Computed values

Task: estimate the r2SCAN result for the P-doped Σ13 (510)[001] symmetric tilt GB in fcc Cu (solute coverage of 1.02 nm⁻²) (remark: this method missed its lab check).
Answer: segregation energy from its most stable site in bulk Cu (negative if bound) (most stable site) -0.81 eV